[PET-OMat-S (machine-learned potential)] rhombohedral Ga7P6Sb (R3m, #160), neutral P vacancy (VP) (site 4 of 6), 42-atom cell, from the pure elements: ΔEf = 3.2 eV
[HSE06] trigonal Au6CuInSn8 (P-3m1, #164), neutral interstitial Au (Au_i), 48-atom cell, from the pure elements (remark: doubtful: it includes the strain energy of another functional's geometry): ΔEf = -0.6 eV
[LDA] Ge4Si11C (Cm), neutral Si vacancy (site 5 of 11), 32-atom cell, from the pure elements (remark: doubtful: it includes the strain energy of another functional's geometry): ΔEf = 3.1 eV
[HSE06] trigonal Cd5ZnSe6 (P3m1, #156), neutral Se vacancy (VSe) (site 5 of 6), 36-atom cell, from the pure elements (remark: doubtful: it includes the strain energy of another functional's geometry): ΔEf = 3.2 eV